{"compound": "rhombohedral LaAlO3", "space_group": "R-3c", "system": "K migration by the interstitial mechanism, path: the lowest for long-range travel, charge +1", "method": "GGA-PBEsol", "remark": "rough, as the host's stress is far from linear; a rival form or path lies close; not checked against measurements", "lowest principal component of the activation elastic dipole tensor, transition state minus the orientation average of the ground state (positive if the crystal expands) [eV]": -6.7, "middle eigenvalue of ΔP = P_saddle − ⟨P_ground state⟩, with ⟨ ⟩ the average over orientations (positive for lattice expansion) [eV]": 3.9, "max. principal value of the migration dipole tensor, transition state minus orientational average of the ground state (> 0 for expansion) [eV]": 19.6}
{"compound": "HfSiO4", "space_group": "I41/amd", "system": "S migration by the vacancy mechanism, path: the lowest for long-range travel, on O's site, paired with a vacancy of O, charge +2", "method": "GGA-PBEsol", "remark": "not checked against measurements", "lowest principal component of the activation elastic dipole tensor, transition state minus the orientation average of the ground state (positive if the crystal expands) [eV]": -10.0, "middle eigenvalue of ΔP = P_saddle − ⟨P_ground state⟩, with ⟨ ⟩ the average over orientations (positive for lattice expansion) [eV]": 11.3, "max. principal value of the migration dipole tensor, transition state minus orientational average of the ground state (> 0 for expansion) [eV]": 17.9}
{"compound": "α-BeO", "system": "Ga interstitial migration, path: the lowest for long-range travel within one plane, charge +3", "method": "GGA-PBEsol", "remark": "not checked against measurements", "lowest principal component of the activation elastic dipole tensor, transition state minus the orientation average of the ground state (positive if the crystal expands) [eV]": 0.4, "middle eigenvalue of ΔP = P_saddle − ⟨P_ground state⟩, with ⟨ ⟩ the average over orientations (positive for lattice expansion) [eV]": 3.0, "max. principal value of the migration dipole tensor, transition state minus orientational average of the ground state (> 0 for expansion) [eV]": 6.5}
{"compound": "cubic BAs", "system": "Co interstitial migration, path: the lowest for long-range travel, charge +1", "method": "GGA-PBEsol", "remark": "not checked against measurements", "lowest principal component of the activation elastic dipole tensor, transition state minus the orientation average of the ground state (positive if the crystal expands) [eV]": -0.7, "middle eigenvalue of ΔP = P_saddle − ⟨P_ground state⟩, with ⟨ ⟩ the average over orientations (positive for lattice expansion) [eV]": 3.7, "max. principal value of the migration dipole tensor, transition state minus orientational average of the ground state (> 0 for expansion) [eV]": 5.7}
{"compound": "anatase TiO2", "space_group": "I41/amd", "system": "Zn migration by the interstitial mechanism, path: the lowest for long-range travel, charge +2", "method": "r²SCAN", "remark": "not checked against measurements", "lowest principal component of the activation elastic dipole tensor, transition state minus the orientation average of the ground state (positive if the crystal expands) [eV]": -6.8, "middle eigenvalue of ΔP = P_saddle − ⟨P_ground state⟩, with ⟨ ⟩ the average over orientations (positive for lattice expansion) [eV]": 4.0, "max. principal value of the migration dipole tensor, transition state minus orientational average of the ground state (> 0 for expansion) [eV]": 6.6}
{"compound": "cubic Y2O3", "space_group": "Ia-3, #206", "system": "S interstitial migration, path: the lowest for long-range travel, charge +2", "method": "r²SCAN", "remark": "not checked against measurements", "lowest principal component of the activation elastic dipole tensor, transition state minus the orientation average of the ground state (positive if the crystal expands) [eV]": -11.6, "middle eigenvalue of ΔP = P_saddle − ⟨P_ground state⟩, with ⟨ ⟩ the average over orientations (positive for lattice expansion) [eV]": -2.1, "max. principal value of the migration dipole tensor, transition state minus orientational average of the ground state (> 0 for expansion) [eV]": 10.3}
{"compound": "alpha-CaF2", "system": "vacancy-mediated Li diffusion on the Ca sublattice, path: the lowest for long-range travel, charge -3", "method": "HSE", "remark": "the pair may not be bound; not checked against measurements", "lowest principal component of the activation elastic dipole tensor, transition state minus the orientation average of the ground state (positive if the crystal expands) [eV]": -3.4, "middle eigenvalue of ΔP = P_saddle − ⟨P_ground state⟩, with ⟨ ⟩ the average over orientations (positive for lattice expansion) [eV]": 4.1, "max. principal value of the migration dipole tensor, transition state minus orientational average of the ground state (> 0 for expansion) [eV]": 12.3}
{"compound": "tetragonal rutile SnO2", "system": "Ru interstitial migration, path: the lowest for long-range travel, charge +2", "method": "GGA-PBEsol", "remark": "a change of spin could lower the barrier; a rival form or path lies close; the supercell may bias an open shell's anisotropy; not checked against measurements", "lowest principal component of the activation elastic dipole tensor, transition state minus the orientation average of the ground state (positive if the crystal expands) [eV]": -17.7, "middle eigenvalue of ΔP = P_saddle − ⟨P_ground state⟩, with ⟨ ⟩ the average over orientations (positive for lattice expansion) [eV]": 16.2, "max. principal value of the migration dipole tensor, transition state minus orientational average of the ground state (> 0 for expansion) [eV]": 20.1}